Simulation summary

La2YLuO6 [R3, rhombohedral] was studied in WC, where its E_f equals -3.58 eV atom⁻¹.

Sn2HgBi2 [P-1, triclinic] was studied in DFT (r2SCAN) (remark: doubtful: it includes the strain energy of another functional's geometry), where its E_f equals 0.13 eV atom⁻¹.

Within DFT-LDA, Li2TlAsS4 [I-42m] is found to have an E_f of -0.81 eV atom⁻¹.

AgZnGaSe3 [Cm, monoclinic] was studied in optB86b-vdW (remark: doubtful: it includes the strain energy of another functional's geometry), where its E_f equals -0.47 eV atom⁻¹.

Within rVV10, a sheet of Hf3TiS2Se6 [C2/m, monoclinic] (1-layer-thick film) is found to have an E_f of -1.23 eV atom⁻¹.

Within optB86b-vdW, Pd10ZnAg [C2/m, monoclinic] (remark: doubtful: it includes the strain energy of another functional's geometry) is found to have an E_f of -0.11 eV atom⁻¹.

Hf3ZrNi6 [Cm, monoclinic] was studied in DFT (r2SCAN), where its E_f equals -0.39 eV atom⁻¹.

IrCo10Ni3 [P3m1, trigonal] was studied in DFT (PBEsol), where its E_f equals 0.04 eV atom⁻¹.

Au3Ag3Al2 [P-62m, hexagonal] was studied in DFT-LDA (remark: doubtful: it includes the strain energy of another functional's geometry), where its E_f equals -0.25 eV atom⁻¹.

Cs2NbBr2I4 [C2/m, monoclinic] was studied in DFT (PBEsol), where its E_f equals -1.26 eV atom⁻¹.

Ca2Ag7AuP4 [Pm, monoclinic] was studied in DFT (PBEsol), where its E_f equals -0.33 eV atom⁻¹.

Within r²SCAN+SOC, ScPtSn [P6_3mc, hexagonal] is found to have an E_f of -1.03 eV atom⁻¹.